Simulation summary

GGA-PBEsol run on ZnCdF₄, freestanding sheet, uniaxial Δa/a_0 = +3.6%, with a the shortest lattice vector finished: lateral strain ε_lat (in-plane) = -1.268 %
GGA-PBE run on cuprous iodide, freestanding sheet, uniaxial strain of -1.5% in the sheet plane, transverse to the shortest primitive vector (remark: doubtful) finished: lateral strain ε_lat (in-plane) = 0.062 %
GGA-PBEsol run on Sb2S3, sheet, -2% uniaxial strain in its plane, at right angles to a shortest lattice vector finished: lateral strain ε_lat (in-plane) = 0.255 %
r2SCAN+rVV10 run on Ge2SeTe, sheet, +1% uniaxial strain in its plane, at right angles to a shortest lattice vector finished: lateral strain ε_lat (in-plane) = -0.400 %
r2SCAN meta-GGA run on TiBr2, sheet, +2.4% uniaxial strain along a shortest lattice vector finished: lateral strain ε_lat (in-plane) = -0.362 %
GGA-PBE run on SnHfSe₂Te₂, freestanding sheet, uniaxial strain of +2% in the sheet plane, transverse to the shortest primitive vector finished: lateral strain ε_lat (in-plane) = -0.522 %
GGA-PBEsol run on gallium(II) telluride, freestanding sheet, uniaxial strain of +1% in the sheet plane, transverse to the shortest primitive vector finished: lateral strain ε_lat (in-plane) = -0.202 %
GGA-PBE run on ZrSnS4, sheet, +1% uniaxial strain in its plane, at right angles to a shortest lattice vector finished: lateral strain ε_lat (in-plane) = -0.185 %
GGA-PBEsol run on MnFeSSe, sheet, -2.4% uniaxial strain in its plane, at right angles to a shortest lattice vector (remark: doubtful) finished: lateral strain ε_lat (in-plane) = 0.425 %
GGA-PBE run on As2Se3, sheet, -1.2% uniaxial strain in its plane, at right angles to a shortest lattice vector finished: lateral strain ε_lat (in-plane) = 0.163 %
GGA-PBE run on Bi3SbTe6, sheet, -1.2% uniaxial strain along a shortest lattice vector finished: lateral strain ε_lat (in-plane) = 0.296 %
GGA-PBE run on SnGeS4, sheet, +1% uniaxial strain in its plane, at right angles to a shortest lattice vector finished: lateral strain ε_lat (in-plane) = -0.252 %